Computed values

## Ag₂IrBr₆ (R-3)
rVV10 results
remark: without LO-TO splitting
highest Γ-point phonon frequency: 204 cm⁻¹

## EuLi4P3 (P4/mmm)
r2SCAN results
remark: without LO-TO splitting
highest Γ-point phonon frequency: 471 cm⁻¹

## CaMoF₆ (R-3m)
SevenNet-0 (machine-learned potential) results
remark: without LO-TO splitting
highest Γ-point phonon frequency: 594 cm⁻¹

## MnIr₂Sn (Fm-3m)
MACE-MPA-0 (machine-learned potential) results
remark: without LO-TO splitting
highest Γ-point phonon frequency: 199 cm⁻¹

## TaNb₂VN₄ (Pmm2), 9 GPa
r2SCAN results
remark: without LO-TO splitting
highest Γ-point phonon frequency: 688 cm⁻¹

## Mn₆Ga₂Al (C2/m)
MACE-MPA-0 (machine-learned potential) results
remark: without LO-TO splitting
highest Γ-point phonon frequency: 299 cm⁻¹

## ZrTi₂Mo (P4/mmm)
EAM (force field) results
remark: doubtful: it relaxed to a cell whose proportions differ from the given one's by over 8%; without LO-TO splitting
highest Γ-point phonon frequency: 246 cm⁻¹

## Hg₂Mg₃Se₄Te (Imm2)
MACE-MPA-0 (machine-learned potential) results
remark: without LO-TO splitting
highest Γ-point phonon frequency: 285 cm⁻¹

## SiSn (P6₃mc), +2% equibiaxial strain in (0001)
WC results
remark: without LO-TO splitting
highest Γ-point phonon frequency: 336 cm⁻¹

## HfAu4Zn (C2/m)
MACE-MPA-0 (machine-learned potential) results
remark: without LO-TO splitting
highest Γ-point phonon frequency: 155 cm⁻¹

## SrPb₂SnTe₄ (P4/mmm)
PET-OMat-S (machine-learned potential) results
remark: without LO-TO splitting
highest Γ-point phonon frequency: 131 cm⁻¹

## Mg6RuS6O2 (I4/mmm)
PET-OMat-S (machine-learned potential) results
remark: without LO-TO splitting
highest Γ-point phonon frequency: 511 cm⁻¹

## ZnCdVN₃ (Cm)
SevenNet-0+D3(BJ) (machine-learned potential) results
remark: without LO-TO splitting
highest Γ-point phonon frequency: 768 cm⁻¹

## Sr₂Ni₃O₈ (C2/m)
PET-OMat-S+D3(BJ) (machine-learned potential) results
remark: without LO-TO splitting
highest Γ-point phonon frequency: 638 cm⁻¹

## SnGe₂Pb₂ (Imm2)
SevenNet-0 (machine-learned potential) results
remark: doubtful: it relaxed to a cell whose proportions differ from the given one's by over 8%; without LO-TO splitting
highest Γ-point phonon frequency: 195 cm⁻¹

## LaCdPTe (R-3m)
PBEsol results
remark: without LO-TO splitting
highest Γ-point phonon frequency: 241 cm⁻¹